{"compound": "Si dangling bond back-bonded to three Si atoms near the HfO₂/Si(001) interface", "system": "0.7 Å into the Si from interface 2, the lower (001) face of Si against HfO2, total charge 0, reaction: Si-H + H2O → Si-OH + H2", "method": "HISS + transition-state theory with a kT/h prefactor", "remark": "one path at one site in one model; an end point may not be fully relaxed; more than one step, with one saddle converged; not checked against measurements", "log10 of the zero-point-energy-corrected forward reaction frequency in Hz (s⁻¹) at 125 °C": 2.3, "log10 of the zero-point-energy-corrected forward reaction frequency in Hz (s⁻¹) at 400 °C": 6.9}
{"compound": "an O vacancy near the interface of amorphous Y2O3 on amorphous SiO2", "system": "1.3 Å into the amorphous Y2O3 from interface 1, total charge 0, reaction: among the atoms of the O vacancy + H2, a step that breaks Y-O, Y-H, Y-O and Y-H and forms Y-H, Y-O, Y-H and Y-H", "method": "r2SCAN+rVV10 + transition-state theory with a kT/h prefactor", "remark": "one path at one site in one model; a more direct path may be much lower; an end point may not be fully relaxed; more than one step, with one saddle converged; not checked against measurements", "log10 of the zero-point-energy-corrected forward reaction frequency in Hz (s⁻¹) at 125 °C": -4.4, "log10 of the zero-point-energy-corrected forward reaction frequency in Hz (s⁻¹) at 400 °C": 2.9}
{"compound": "O-vacancy defect near the interface of an amorphous HfO₂ film on amorphous SiO₂ (model #2)", "system": "1.2 Å into the amorphous SiO2 from interface 1, total charge 0, reaction: Si-Si + H2 → Si-H + H-Si", "method": "RPBE + transition-state theory with a kT/h prefactor", "remark": "one path at one site in one model; an end point may not be fully relaxed; may include a change elsewhere in the stack; not checked against measurements", "log10 of the zero-point-energy-corrected forward reaction frequency in Hz (s⁻¹) at 125 °C": -21.3, "log10 of the zero-point-energy-corrected forward reaction frequency in Hz (s⁻¹) at 400 °C": -7.1}
{"compound": "regular O atom near the interface of amorphous SiO2 on rutile SnO2(101)", "system": "0.8 Å into the amorphous SiO2 from interface 1, total charge +1, reaction: O-H → H on another O, sought towards the channel's middle", "method": "HISS + transition-state theory with a kT/h prefactor", "remark": "one path at one site in one model; a route with other bond changes is lower; not checked against measurements", "log10 of the zero-point-energy-corrected forward reaction frequency in Hz (s⁻¹) at 125 °C": -8.4, "log10 of the zero-point-energy-corrected forward reaction frequency in Hz (s⁻¹) at 400 °C": 0.5, "base-10 logarithm of the reverse rate constant (s⁻¹) including zero-point energy at 125 °C": 1.2, "base-10 logarithm of the reverse rate constant (s⁻¹) including zero-point energy at 400 °C": 6.2}
{"compound": "near-interface Ge dangling bond with two Si and one Ge back-bonds at SiO₂ on strain-relaxed Si₀.₅Ge₀.₅(001)", "system": "0.5 Å into the Si0.5Ge0.5 from interface 2, total charge +1, reaction: Ge-H + H in a bond of the channel → bare Ge + H2", "method": "r2SCAN + transition-state theory with a kT/h prefactor", "remark": "one path at one site in one model; the reactants have a lower arrangement; the same calculation in HSE06 missed its lab check", "log10 of the zero-point-energy-corrected forward reaction frequency in Hz (s⁻¹) at 125 °C": 2.0, "log10 of the zero-point-energy-corrected forward reaction frequency in Hz (s⁻¹) at 400 °C": 6.7}
{"compound": "dangling bond on a silicon atom with two Si and one O nearest neighbors, in the vicinity of the SiO₂/Si(001) interface", "system": "1.2 Å into the Si from interface 1, total charge 0, reaction: Si-H + HCl → Si-Cl + H2", "method": "HISS + transition-state theory with a kT/h prefactor", "remark": "one path at one site in one model; the reactants have a lower arrangement; not checked against measurements", "log10 of the zero-point-energy-corrected forward reaction frequency in Hz (s⁻¹) at 125 °C": 0.1, "log10 of the zero-point-energy-corrected forward reaction frequency in Hz (s⁻¹) at 400 °C": 5.6}
{"compound": "intact Si–O bond close to the SiO₂/GaN(11̄00) interface", "system": "1.3 Å into the amorphous SiO2 from interface 1, total charge 0, reaction: among the atoms of Si-O + a free H atom, a step that forms O-H", "method": "r2SCAN + transition-state theory with a kT/h prefactor", "remark": "one path at one site in one model; a more direct path may be much lower; not checked against measurements", "log10 of the zero-point-energy-corrected forward reaction frequency in Hz (s⁻¹) at 125 °C": 1.2, "log10 of the zero-point-energy-corrected forward reaction frequency in Hz (s⁻¹) at 400 °C": 6.2}
{"compound": "unsaturated bond on a Ga atom bonded to three As atoms, close to the interface of Al₂O₃ on In₀.₅Ga₀.₅As(110)", "system": "1.2 Å into the In0.5Ga0.5As from interface 1, the upper (110) face of In0.5Ga0.5As against Al2O3, total charge 0, reaction: Ga-H + H2O → Ga-OH + H2", "method": "r2SCAN + transition-state theory with a kT/h prefactor", "remark": "one path at one site in one model; not checked against measurements", "log10 of the zero-point-energy-corrected forward reaction frequency in Hz (s⁻¹) at 125 °C": 3.7, "log10 of the zero-point-energy-corrected forward reaction frequency in Hz (s⁻¹) at 400 °C": 7.7}
{"compound": "interfacial As dangling bond (two Ga and one As back-bond) in Al₂O₃ on As-terminated GaAs(001)", "system": "1.2 Å into the GaAs from interface 1, the upper As-terminated (001) face of GaAs against Al2O3, total charge 0, reaction: As• + H2O → As-OH + H", "method": "r2SCAN+rVV10 + transition-state theory with a kT/h prefactor", "remark": "one path at one site in one model; the released atom ends up bonded, not free; not checked against measurements", "log10 of the zero-point-energy-corrected forward reaction frequency in Hz (s⁻¹) at 125 °C": 4.4, "log10 of the zero-point-energy-corrected forward reaction frequency in Hz (s⁻¹) at 400 °C": 8.1, "base-10 logarithm of the reverse rate constant (s⁻¹) including zero-point energy at 125 °C": 1.8, "base-10 logarithm of the reverse rate constant (s⁻¹) including zero-point energy at 400 °C": 6.6}
{"compound": "near-interfacial V_O in a stack of nitrided SiO₂ on the polar basal planes of 4H-SiC", "system": "2.1 Å into the amorphous SiO2 from interface 1, the Si face, (0001), of 4H-SiC against nitrided SiO2, total charge 0, reaction: Si-Si + HF → Si-F + H-Si", "method": "HISS + transition-state theory with a kT/h prefactor", "remark": "one path at one site in one model; an end point may not be fully relaxed; not checked against measurements", "log10 of the zero-point-energy-corrected forward reaction frequency in Hz (s⁻¹) at 125 °C": 1.3, "log10 of the zero-point-energy-corrected forward reaction frequency in Hz (s⁻¹) at 400 °C": 6.3, "base-10 logarithm of the reverse rate constant (s⁻¹) including zero-point energy at 125 °C": -32.3, "base-10 logarithm of the reverse rate constant (s⁻¹) including zero-point energy at 400 °C": -13.6}